{"formula": "low-density a-InGaZnO4 (ρ = 5.53 g/cm³)", "case": "O atom (bonded to 1 In and 2 Ga; 3.02 Å from the defect) at an O vacancy (charge +2; the missing O was bonded to 2 In, 1 Ga and 1 Zn; nearest metals Zn at 2.2 Å, In at 2.5 Å, In at 2.6 Å, Ga at 3.0 Å and Ga at 3.3 Å)", "xc": "r2SCAN meta-GGA", "remark": "not checked against measurements; a learned potential made the glass; includes a lasting rearrangement of the glass; without the cell's charged background, about 0.2 eV higher per unit of positive charge; with the core hole its sign may differ", "O 1s binding energy shift in the initial-state approximation, relative to the O mean in the pristine film [eV]": 0.54, "defect-induced initial-state shift in the O 1s binding energy of the same atom [eV]": 0.06}
{"formula": "amorphous In-Ga-Zn oxide (In:Ga:Zn = 1:2:1)", "case": "O atom (bonded to 3 In and 1 Ga; 3.30 Å from the defect) at interstitial H (charge -1; as H on metal; nearest metals Zn at 1.7 Å, Ga at 1.9 Å, Zn at 2.6 Å, Ga at 2.9 Å and In at 3.0 Å)", "xc": "r2SCAN meta-GGA", "remark": "not checked against measurements; a learned potential made the glass; usually not the lowest form at this charge; includes a lasting rearrangement of the glass; without the cell's charged background, about 0.2 eV higher per unit of positive charge; with the core hole its sign may differ", "O 1s binding energy shift in the initial-state approximation, relative to the O mean in the pristine film [eV]": 0.42, "defect-induced initial-state shift in the O 1s binding energy of the same atom [eV]": 0.09}